| Formula | System | Theory | Remark | Transition level above valence band of bixbyite In2O3 (+1/0) [eV] |
|---|---|---|---|---|
| Fe in place of In close to the boundary between an amorphous Al<sub>2</sub>O<sub>3</sub> film and the underlying bixbyite-structure In<sub>2</sub>O<sub>3</sub>(001) | 3.7 Å into the bixbyite In2O3 from interface 1 | TASK | one site in one model; the same calculation in HSE06 missed its lab check | 0.08 |